AgAl [P-6m2] (-0.8% biaxial strain in the (0001) plane) was studied in EAM (force field) (remark: doubtful: it relaxed to a cell whose proportions differ from the given one's by over 8%), where its E$_{strain}$ equals 1.463 meV per atom and its avg. in-plane stress (+ = tension) equals -1.781 GPa.
Within SevenNet-l3i5 (machine-learned potential), FeMgO$_{3}$ [R$\bar{3}$, no. 148] (-1% (0001) biaxial strain) is found to have an E$_{strain}$ of 1.490 meV per atom and an avg. in-plane stress (+ = tension) of -2.269 GPa.
A nanosheet of MoW$_{2}$S$_{6}$ (uniaxially strained in-plane by +2.4%, normal to a shortest lattice vector, remaining dimensions unchanged) was studied in Stillinger-Weber (force field), where its E$_{strain}$ equals 5.890 meV per atom and its in-plane uniaxial stress (+ tensile, − compressive) equals 2.731 N/m.
ordered Pb$_{3}$P$_{0.5}$As$_{1.5}$ [R$\bar{3}$m, no. 166] (biaxially strained by +1.5% in the (0001) plane, cell otherwise fixed) was studied in LAK (remark: doubtful: it includes the strain energy of another functional's geometry), where its E$_{strain}$ equals -20.97 meV per atom.
LiAg3O2 [Ibam] (+2% biaxial strain in the (001) plane, other dimensions held) was studied in SevenNet-l3i5+D3(BJ) (machine-learned potential), where its E$_{strain}$ equals 5.638 meV per atom and its avg. in-plane stress (+ = tension) equals 3.075 GPa.
Within rev-vdW-DF2, boron nitride (BN) [P$\bar{6}$m2, no. 187] (+4.5% (0001) biaxial strain) is found to have an E$_{strain}$ of 108.1 meV per atom and an avg. in-plane stress (+ = tension) of 39.57 GPa.
ordered Zr$_{0.5}$Hf$_{0.5}$O$_{2}$ [P$\bar{4}$m2, no. 115] (uniaxially strained by +3.6% along [110]) was studied in PET-OMat-S (machine-learned potential), where its E$_{strain}$ equals 17.86 meV per atom and its uniaxial stress σ (positive in tension) equals 13.86 GPa.
hafnium oxide (HfO$_{2}$) [C2/m, no. 12] (+1.6% (100) biaxial strain) was studied in PET-OMAD-S (machine-learned potential), where its E$_{strain}$ equals 6.258 meV per atom and its avg. in-plane stress (+ = tension) equals 4.350 GPa.
ordered Ta$_{0.5}$Nb$_{1.5}$Mo [P$\bar{3}$m1, no. 164] (strained +2.25% in shear between [0001] and [1$\bar{1}$00]) was studied in PET-MAD-S 1.6 (machine-learned potential), where its E$_{strain}$ equals 1.584 meV per atom and its shear stress equals 1.307 GPa.
Within EAM (force field), Ti3Al5 [Pmmm] (-2% uniaxial strain along [100]) is found to have an E$_{strain}$ of 2.455 meV per atom and a uniaxial stress σ (positive in tension) of -2.333 GPa.
Sr$_{2}$Na$_{2}$CS [P$\bar{6}$, no. 174] (ε = +3% along [0001], all other strain components zero) was studied in PBEsol, where its E$_{strain}$ equals 4.346 meV per atom and its uniaxial stress σ (positive in tension) equals 2.123 GPa.
ScLiS$_{2}$ [P3m1, no. 156] (+1% (0001) biaxial strain) was studied in PBE+D3(BJ), where its E$_{strain}$ equals 0.910 meV per atom and its avg. in-plane stress (+ = tension) equals 0.786 GPa.